Computed values

When a defect pair of Ti incorporated on the Si sublattice and a N monovacancy in beta-silicon nitride (q = -2, S = 1/2, 3-fold coordinated N site with a mean Si–N distance of 1.74 Å, approximate Cs symmetry) is calculated with PBEsol on HSE06 geometries, the total spin-up minus spin-down population of the N atoms is 0.12 electrons, the total spin-up minus spin-down population of the Si atoms is 0.15 electrons and the total spin-up minus spin-down population of the Ti atoms is 0.72 electrons.

We ran r2SCAN on HSE06 geometries on O on the N site in disilicon dinitride oxide (Si2N2O) (Cmc2_1, No. 36) (-2 charge state, S = 1/2, symmetry close to C1) (remark: this charge is never the stable one) and found that its total spin-up minus spin-down population of the N atoms is 0.18 electrons, its total spin-up minus spin-down population of the O atoms is 0.13 electrons and its total spin-up minus spin-down population of the Si atoms is 0.69 electrons.

We ran PBEsol on HSE06 geometries on N on O's site in monoclinic ZrO2 (P21/c) (charge 0, spin 1/2, on the O site with 3 Zr at a mean 2.09 Å, about C1 symmetry) (remark: this charge is never the stable one) and found that its total spin-up minus spin-down population of the N atoms is 0.76 electrons, its total spin-up minus spin-down population of the O atoms is 0.24 electrons and its total spin-up minus spin-down population of the Zr atoms is 0.00 electrons.